When cubic GdRh (Pm$\bar{3}$m, cubic) is calculated with BLYP, the longitudinal speed of sound is 3.56 km/s, the transverse speed of sound is 1.56 km/s and the Debye temperature is 187 K. In experiments on it, the Debye temperature is 198 K (CsCl type, polycrystal, calorimetric, heat pulse calorimetry).